Simulation summary

r²SCAN run on vanadium at the coincidence-lattice interface of copper (111) with the nitrogen-terminated (0001) face of WC-type TaN, substituting on the most compressed Cu site, one solute atom per 0.66 nm², matched at 4:3 surface cells, rotated by 30°, TaN strained by -0.6% and -0.6% (remark: not checked against measurements; an idealized interface, with no sites tried inside the TaN; the two sides sheared, so it depends on the coverage) finished: energy change on moving the solute from a substitutional site in bulk Cu to the segregation site = -0.43 eV